First-principles data

Q: What does r2SCAN give for a Ga atom (bonded to 4 O; 2.57 Å from the defect) at interstitial H (charge +1; as a hydroxyl; nearest metals Zn at 2.5 Å, In at 2.5 Å, Ga at 2.6 Å, Zn at 2.7 Å and Zn at 3.0 Å) in amorphous In-Ga-Zn oxide (In:Ga:Zn = 5:1:6) (remark: such values missed their lab check; a learned potential made the glass; includes a lasting rearrangement of the glass)?
A: The ⁷¹Ga quadrupole coupling C_Q (eQV_zz/h) is -19.8 MHz and the EFG asymmetry parameter η is 0.57.